Computed values

Be2 C2 Lu1 [P$\bar{3}$m1] by r2SCAN => ΔE$_f$ -0.25 eV atom⁻¹
As1 K1 Li2 [R$\bar{3}$m] by r2SCANh => ΔE$_f$ -0.73 eV atom⁻¹
Cu2 Sn1 Te3 [Imm2] by r2SCAN => ΔE$_f$ -0.17 eV atom⁻¹ [measured: Cu2 Sn1 Te3 (phase not stated): formation enthalpy = -118.7 kJ/mol (298 K, EMF)]
Cu2 Hf1 Mg1 Te4 [Cmm2] by HSEsol => ΔE$_f$ -0.62 eV atom⁻¹
TaOF3 [I-4] by r2SCAN => ΔE$_f$ -3.37 eV atom⁻¹
Cr1 O6 Pb2 Ti1 [I4mm] by r2SCAN => ΔE$_f$ -2.14 eV atom⁻¹
B1 Mn2 Ta1 [Fm$\bar{3}$m] by r2SCAN => ΔE$_f$ 0.28 eV atom⁻¹
rock-salt AgF [Fm-3m] by PBE0 => ΔE$_f$ -1.07 eV atom⁻¹ [measured: formation enthalpy = -204.6 kJ/mol (298 K)]